Calculated properties

Within DFT-LDA, a neutral Pd-on-Sb antisite (9-fold site) in SrPd6Sb4 (space group P-6m2) (33-atom simulation cell) is found to have a density of states within about 0.4 eV of the Fermi level of 0.551 states/eV per atom.

Within HISS, substitutional Sn on the Ga site in Nb4GaC2P (space group P-6m2) (1 out of 4) is found to have a density of states within about 0.4 eV of the Fermi level of 0.307 states/eV per atom.

Within DFT (r2SCAN), substitutional Fe on the Co site in Heusler Co2MnGa (space group Fm-3m) (1 out of 16) is found to have a density of states within about 0.4 eV of the Fermi level of 0.714 states/eV per atom, a spin polarisation near the Fermi level of -0.23 %, a net spin moment of the cell of 39.65 μB and a largest spin moment on one atom of 3.099 μB.

Substitutional vanadium on the W site (site 3 of 3) in TaW6 (space group I4/mmm) (1 out of 30) was studied in DFT (r2SCAN), where its density of states within about 0.4 eV of the Fermi level equals 0.361 states/eV per atom.

A neutral vacancy on the Cu sublattice (next to 10 Cu and 2 Ni) in CoNi2Cu5 (space group Pm) (32-atom simulation cell) was studied in HISS (remark: doubtful: the cells may be in different spin or electronic states, so their differences needn't come from the stated change), where its density of states within about 0.4 eV of the Fermi level equals 0.217 states/eV per atom, its spin polarisation near the Fermi level equals -8.56 %, its net spin moment of the cell equals 14.29 μB and its largest spin moment on one atom equals 1.916 μB.

Within r2SCAN+rVV10, a neutral C interstitial in Zr2FePd9 (space group P4/mmm) (24-atom simulation cell) (remark: doubtful: the average over energy may be far from the value at the Fermi level itself, and can even change the other way) is found to have a density of states within about 0.4 eV of the Fermi level of 0.325 states/eV per atom.

La3NPBi (space group P2_1/m) was studied in r2SCAN+D3(BJ)-ATM+SOC, where its density of states within about 0.4 eV of the Fermi level equals 0.137 states/eV per atom.

Within hybrid DFT (HSE06), a neutral Pt-on-Ga antisite (8-fold site) in Sr2MgPt4Ga3 (space group P-4m2) (40-atom simulation cell) is found to have a density of states within about 0.4 eV of the Fermi level of 0.354 states/eV per atom.

Within OFR2, Pt2Cu5Ge (space group Pbam) is found to have a density of states within about 0.4 eV of the Fermi level of 0.331 states/eV per atom.

A neutral Pt vacancy (site 2 of 2) in MoPt3 (space group I4/mmm) (36-atom cell) was studied in DFT (r2SCAN), where its density of states within about 0.4 eV of the Fermi level equals 0.746 states/eV per atom.

Within vdW-DF-cx, Pd4Pt5 (space group I4/mmm) is found to have a density of states within about 0.4 eV of the Fermi level of 1.608 states/eV per atom.

Substitutional Sn on the Nb site (site 2 of 4) in Nb6WIr (space group Amm2) (dopant: Sn, 8.33%) was studied in v2-sregTM, where its density of states within about 0.4 eV of the Fermi level equals 0.760 states/eV per atom.

Within HSE12s, a neutral Si-on-Nb antisite in TiSiNbGe3 (space group C2) (36-atom simulation cell) is found to have a density of states within about 0.4 eV of the Fermi level of 0.303 states/eV per atom.

Within BEEF-vdW, Hf3GeN2 (space group P6_3/mmc) is found to have a density of states within about 0.4 eV of the Fermi level of 0.314 states/eV per atom.

The neutral Pt self-interstitial in PdPtGe (space group P6_3mc) (36-atom simulation cell) was studied in hybrid DFT (HSE06), where its density of states within about 0.4 eV of the Fermi level equals 0.264 states/eV per atom.

Within DFT (r2SCAN), a neutral Ni-on-Ti antisite (next to 4 Co, 2 Ni and 5 Si) in Ti2CoNiSi2 (space group Pmc2_1) (24-atom simulation cell) (remark: doubtful: the average over energy may be far from the value at the Fermi level itself, and can even change the other way) is found to have a density of states within about 0.4 eV of the Fermi level of 0.716 states/eV per atom.

Substitutional Ga on the Sn site in SnSi3CGe3 (space group R3m) (1 out of 4) was studied in DFT (PBEsol), where its density of states within about 0.4 eV of the Fermi level equals 0.112 states/eV per atom.

Within SOGGA, Ca2Rh3Al (space group R-3m) is found to have a density of states within about 0.4 eV of the Fermi level of 0.701 states/eV per atom.

Zr substituting for Yb (20-fold site) in YbCuAl2 (space group C2/m) (1 in 9) was studied in hybrid DFT (HSE06), where its density of states within about 0.4 eV of the Fermi level equals 0.381 states/eV per atom.

Within DFT (PBEsol), PdNi3N (space group Cm) (remark: doubtful: the average over energy may be far from the value at the Fermi level itself, and can even change the other way) is found to have a density of states within about 0.4 eV of the Fermi level of 1.019 states/eV per atom.

A neutral vacancy on the Pt sublattice (6-fold site) in ThPtAl (space group P31m) (54-atom simulation cell) was studied in hybrid DFT (HSE06), where its density of states within about 0.4 eV of the Fermi level equals 0.417 states/eV per atom.

Ni2Pd2Au3In2 (space group Cm) was studied in SOGGA, where its density of states within about 0.4 eV of the Fermi level equals 0.566 states/eV per atom and its energy of mixing from Pd4Au3In2 and Ni4Au3In2 in the C2/m structure equals 21.77 meV/atom.

A neutral vacancy on the W sublattice (next to 8 W) in TiTa2W5 (space group I4/mmm) (32-atom simulation cell) was studied in HISS, where its density of states within about 0.4 eV of the Fermi level equals 0.694 states/eV per atom.

Within DFT (r2SCAN), Ta4MnSi (space group P4/mcc) is found to have a density of states within about 0.4 eV of the Fermi level of 0.928 states/eV per atom.